Q: What does r2SCAN+rVV10 give for a sheet of MoSeTe in P63mc (1 layer) (remark: doubtful)?
A: The electron affinity χ is 4.4 eV.

Q: What does r²SCAN give for a Re_Fe center in bcc Fe (site fraction 1/32) (remark: doubtful: it includes the strain energy of another functional's geometry)?
A: The substitution energy is 0.0 eV.

Task: estimate the PBEsol result for the (11-20) surface of YAuZn4 in P6/mmm (8.8 Å film) (remark: doubtful).
Answer: electronic DOS in a window of about ±0.2 eV centered on the Fermi energy 0.582 states/eV per atom

Task: estimate the PET-OMAD-S (machine-learned potential) result for a v_C⁰ center (site 2 of 2) in Ta₂TiC₃ in Immm, #71 (vs. pure elements, 30 atoms/cell).
Answer: formation enthalpy 0.7 eV

Q: What does PBEsol give for Al substituting for Si in HfZr2SiO8 in I-4 (1 in 4)?
A: The a is 4.956 angstrom, the cell length c is 10.35 angstrom, the mean dopant–neighbour distance over the 4 closest atoms is 1.798 angstrom and the change in average atomic volume is 0.394 %.

Q: What does PBEsol give for ZrMoN₂ in P6̄m2, #187?
A: The a is 2.937 angstrom, the cell length c is 5.821 angstrom, the density ρ is 8.217 g/cm^3, the average nearest-neighbor distance ⟨dNN⟩ is 2.190 angstrom and the shortest interatomic contact is 2.143 angstrom.

Q: What does LDA give for an Au_Pb⁰ center in Au₂PbP₂ in Cmcm, #63 (30 atoms per supercell)?
A: The electronic DOS in a window of about ±0.4 eV centered on the Fermi energy is 0.307 states/eV per atom.

Task: estimate the RPBE result for ordered In₀.₂₅Al₀.₇₅ (0001) in P6₃/mmc, #194 (12.8 Å thin film).
Answer: electronic DOS in a window of about ±0.2 eV centered on the Fermi energy 0.457 states/eV per atom

Task: estimate the r²SCAN result for GaB₂As₃ in P3m1, #156.
Answer: a 3.587 angstrom and cell length c 17.84 angstrom

Task: estimate the PET-OMat-S (machine-learned potential) result for zincblende FeN (110) in F4̄3m, #216 (9.0 Å thin film).
Answer: surface energy γ 1.4 J/m2

Experimentally, Si0.5Ge0.5 (alloy, amorphous) has an optical gap of 1.45 eV (film, hydrogenated a-Si,Ge:H, about 50 at.% Ge, glow discharge, Tauc plot).
Q: What does r²SCAN give for zincblende Si₀.₅Ge₀.₅ (110) (7.9 Å thick hydrogen-passivated film)?
A: The calculated energy band gap is 1.5 eV.

Q: What does PET-OMat-S (machine-learned potential) give for the (110) surface of MgHfN2 in I-42d (5.1 Å film)?
A: The surface energy γ is 1.8 J/m2.